Calculated properties

Crystal	Case	Method	Remark	ZPE-uncorrected reaction energy (electronic energies only) [eV]	Reaction free energy at 200 °C with each gas at 1 bar [eV]	Reaction free energy at 300 °C with each gas at 1 bar [eV]	Reaction free energy at 400 °C with each gas at 1 bar [eV]
reaction 1/2 [IrCl3]2(g) + 3/2 H2(g) → Ir(s) + 3 HCl(g)	-	r2SCAN+rVV10//rev-vdW-DF2	this method missed its lab check, putting depositions too far uphill	-2.02	-2.71	-2.85	-2.99
the reaction 1/2 IrSi(s) + Ir(CH2CHCH2)3(g) → 1/2 Ir3Si(s) + 21/4 C(s) + 15/4 CH4(g)	-	rev-vdW-DF2	this method missed its lab check, putting depositions too far uphill	-5.64	-7.37	-7.69	-8.00
reaction Mo((CH3)3CN)2(N(CH3)2)2(g) + 2 SiH4(g) → MoSi2(s) + (CH3)3CNH2(g) + CH3C(CH2)CH3(g) + 2 CH3NCH2(g) + 3 H2(g) + NH3(g)	-	r2SCAN+rVV10//rev-vdW-DF2	this method missed its lab check, putting depositions too far uphill	-0.23	-3.64	-4.31	-4.99
reaction Ru(Me-amd)2(CO)2(g) + SiH4(g) → RuSi(s) + 2 CH3NCCH2(g) + 2 HCN(g) + 2 CO(g) + 5 H2(g)	Me-amd: N,N'-dimethylacetamidinate	optB88-vdW//rev-vdW-DF2	this method missed its lab check, putting depositions too far uphill	7.68	0.52	-0.73	-1.99
reaction Co(EtCp)2(g) + 2 SiH3N(CH3)2(g) → CoSi2(s) + 2 cyclo[C(CHCH3)CHCHCHCH](g) + 2 HN(CH3)2(g) + 3 H2(g)	-	RPBE//rev-vdW-DF2	this method missed its lab check, putting depositions too far uphill	0.37	-2.32	-2.84	-3.35
reaction Ru(EtCp)2(g) + Al(CH3)3(g) → RuAl(s) + 17/7 cyclo[C(CHCH3)CHCHCHCH](g) + 53/14 H2(g)	-	r2SCAN+rVV10//rev-vdW-DF2	this method missed its lab check, putting depositions too far uphill	3.26	0.05	-0.47	-1.00
reaction Ta((CH3)3CN)(N(CH3)2)3(g) + 3 AlH3(N(CH3)3)(g) → Al3Ta(s) + (CH3)3CNH2(g) + 3 N(CH3)3(g) + 3 CH3NCH2(g) + 5 H2(g)	-	RPBE//rev-vdW-DF2	this method missed its lab check, putting depositions too far uphill	1.50	-4.00	-5.04	-6.09
reaction Rh(CH2CHCH2)(CO)2(g) + 3/2 HCOOH(g) → Rh(s) + 3/2 CO2(g) + 3/2 C2H2(g) + 2 CO(g) + 5/2 H2(g)	-	optB88-vdW//rev-vdW-DF2	this method missed its lab check, putting depositions too far uphill	4.42	0.64	0.00	-0.65